Simulation summary

Calculations on the reaction CH3* + H* → CH4(g) (recombinative desorption) at two top atoms that face each other across a trough (Si-CH3 and Si-H) on Si(110) surface with all other surface sites capped by H (1.25 nm² cell) with r²SCAN+rVV10 yield a C-H distance at the transition state (a bond that the reaction forms) of 1.28 Å, a Si-C distance at the transition state (a bond that the reaction breaks) of 2.17 Å, a Si-H distance at the transition state (a bond that the reaction breaks) of 2.14 Å and a lower bound on the transition state's imaginary frequency of 1045 cm-1.